Simulation summary

| formula | case | method | remark | As 4p weight in the excess-electron MO of the relaxed anion [%] | O 2p weight in the excess-electron MO of the relaxed anion [%] | excess-electron orbital RMS radius (optimised anion) [Å] |
|---|---|---|---|---|---|---|
| gaseous As(OEt)3 | name: triethoxyarsine | ωB97M-V//ωB97X-D3(BJ) | the ion is at best metastable | 70 | 25 | 1.8 |